Crystal & Space group & Case & Theory & Remark & Result \\
\hline
dissociative electron capture by gaseous AsH(SiH3) to form the AsH⁻ anion and neutral SiH3 & - & - & B2GP-PLYP-D3(BJ)//ωB97X-D3(BJ) & not checked against measurements & 0 K thermochemical threshold energy 1.59 eV \\
α-quartz SiO2 & P3221 & C on O's site next to Ga on Si's site, charge -1, spin 1, about C1 symmetry, nucleus: C with 1 Si at 1.77 Å and 1 Ga at 1.89 Å, part of the defect and with the most spin & r2SCAN on HSE06 geometries & in a test radical the isotropic part was over 25% off the all-electron value & ¹³C Fermi contact term a 171 MHz; ¹³C anisotropic hyperfine parameter b (A∥ = a + 2b) -36.6 MHz \\
Al3Os2 & I4/mmm & Al interstitial (Al_i), Al-Al split interstitial at an Al site, axis close to ⟨010⟩ & r²SCAN & - & ΔV_rel, 125-site supercell 23.9 Å3 \\
single gas-phase pair of neutral Cu and Hg atoms & - & state: lowest found, ratio: interaction energy / unscreened nuclear repulsion energy & scalar-relativistic r2SCAN & not checked against measurements & V(r)/[Z₁Z₂e²/(4πε₀r)] at a separation of 0.35 Å 0.0851; V(r)/[Z₁Z₂e²/(4πε₀r)] at a separation of 0.4 Å 0.0664; V(r)/[Z₁Z₂e²/(4πε₀r)] at a separation of 0.45 Å 0.0527; V(r)/[Z₁Z₂e²/(4πε₀r)] at a separation of 0.5 Å 0.0422; V(r)/[Z₁Z₂e²/(4πε₀r)] at a separation of 0.6 Å 0.0267; V(r)/[Z₁Z₂e²/(4πε₀r)] at a separation of 0.7 Å 0.0172 \\
gaseous Ir(CO)2 & - & name: dicarbonyliridium & ωB97X-D3(BJ) & - & Hirshfeld charge on Ir -0.07 e; Hirshfeld partial charge on each coordinated CO 0.03 e; Hirshfeld spin population ρ_spin(Ir) 1.02; Hirshfeld-integrated spin density on each CO fragment -0.01 \\
the reaction Ti(C2H5)F3* → TiF3* + C2H5* on Al-terminated Al3Ti(110) & - & - & harmonic transition-state theory on rev-vdW-DF2 & this method missed its lab check on barriers & log₁₀ of the forward rate constant kf (s⁻¹) at 200 °C 3.9; log₁₀ of the forward rate constant kf (s⁻¹) at 300 °C 5.7; log₁₀ of the forward rate constant kf (s⁻¹) at 400 °C 6.9; log10(k_rev/s⁻¹) at 300 °C, per site at unit coverages 9.7 \\
dissociation of adsorbed SiIN(CH3)2 into adsorbed N(CH3)2 and SiI on Si-terminated hexagonal MoSi2(10-11) & - & - & harmonic transition-state theory on optB88-vdW//rev-vdW-DF2 & the same calculation in rev-vdW-DF2 missed its lab check on barriers & log₁₀ of the forward rate constant kf (s⁻¹) at 200 °C 7.6; log₁₀ of the forward rate constant kf (s⁻¹) at 300 °C 8.6; log₁₀ of the forward rate constant kf (s⁻¹) at 400 °C 9.4; log10(k_rev/s⁻¹) at 300 °C, per site at unit coverages 7.5 \\
clean (0001) facet of α-Al2O3 & - & reaction Al(Me2amd)* + H(Me2amd)(g) → Al(Me2amd)2* + H* (on O) (Me2amd = N,N'-dimethylacetamidinate) at a top Al atom (originally bonded to 3 O), surface unit cell of 1.37 nm² & HSE06-D3(BJ)//r2SCAN+rVV10 & not checked against measurements; a state may be metastable & reaction energy ΔE for taking up the ligand -2.96 eV \\
hydroxylated monoclinic HfO2(-111), with 2.3 terminal OH and 2.3 bridging OH per nm² & - & band of the O-H stretch of OH bonded to two Hf (one mode per cell) at the reacting site before the step O-H* + O-HfCl3* → (O)2HfCl2* + HCl (earlier: HfCl4 binds at O-H and loses Cl as HCl), 1.3 nm² cell & GGA-PBEsol & such values missed their lab check in r2SCAN+rVV10 & ω_harm 3657 cm^-1 \\
CSi & P6_3mc & primary knock-on silicon atom, 4H stacking, 192-atom box at 0 K, recoil from one of the crystallographically distinct sites, bound to 4 carbon atoms, knock-on direction tilted about 3° from [10-10] and 17° from aiming at a bonded neighbour, with the C atom 1.8 Å ahead lying 0.5 Å off the recoil line & r2SCAN molecular dynamics & not checked against measurements; from the kinematics of one head-on collision with a free atom & minimum incident Xe ion energy to transfer the threshold displacement energy (any surviving defect) 40.8 eV; E_min of electrons to transfer Ed (any surviving defect) 245 keV \\
reaction of [Hf(OH)6]²⁻ with C6H6O2 in water to give [Hf(C6H4O2)(OH)4]²⁻ plus 2 H2O & - & ligand, in any protonation state: catecholate & ωB97M-V/C-PCM//B3LYP-D4 with no outer waters & not checked against measurements, and ωB97M-V/SMD's mean absolute error on binding constants is 8.1 log units & logarithmic equilibrium constant log K at 25 °C 13.3 \\
β-ZrF4(100) with one added ZrF4 unit & - & reaction Zr(hfac)3* + F* → ZrF(hfac)3(g) at the added Zr atom (originally bonded to 6 F), 1.54 nm² cell & HSE06-D3(BJ)//r2SCAN+rVV10 & not checked against measurements; crowded by its periodic images & energy required for desorption of the etch product 2.08 eV \\
CoSi2 & Fm-3m & Li_i migration & PBEsol on r2SCAN geometries & not checked against measurements & activation energy for migration in three dimensions 2.60 eV; formation energy of the highest transition state for Li migration, referenced to bulk Li 2.36 eV \\
the gas-phase silylation MoO2F2 + SiHCl3 → MoO2(SiCl3)F + HF & - & - & ωB97X-D3(BJ) & - & H-F distance (new bond, second product) 0.93 angstrom; second-product Mayer bond order for the newly created H–F bond 0.97 \\
CH3CH(ads) → CH3(ads) + CH(ads) on mixed-terminated (Al/Ir) IrAl(110) & - & - & harmonic transition-state theory on r2SCAN+rVV10//rev-vdW-DF2 & the same calculation in rev-vdW-DF2 missed its lab check on barriers & log₁₀ of the forward rate constant kf (s⁻¹) at 200 °C -1.1; log₁₀ of the forward rate constant kf (s⁻¹) at 300 °C 1.4; log₁₀ of the forward rate constant kf (s⁻¹) at 400 °C 3.1; log10(k_rev/s⁻¹) at 300 °C, per site at unit coverages 2.0 \\
gaseous TiCl3(OPh) & - & name: trichloro(phenoxo)titanium & binary-encounter-Bethe (BEB) theory on Hartree-Fock orbitals with an ωB97M-V threshold & not checked against measurements; Hartree-Fock's electronic state may differ from DFT's & rate coefficient for ionization by electron impact (Maxwell–Boltzmann distribution, k_BT_e = 2 eV) 5.2e-16 m³/s; rate coefficient for ionization by electron impact (Maxwell–Boltzmann distribution, k_BT_e = 3 eV) 4.3e-15 m³/s; rate coefficient for ionization by electron impact (Maxwell–Boltzmann distribution, k_BT_e = 5 eV) 2.9e-14 m³/s; rate coefficient for ionization by electron impact (Maxwell–Boltzmann distribution, k_BT_e = 10 eV) 1.6e-13 m³/s \\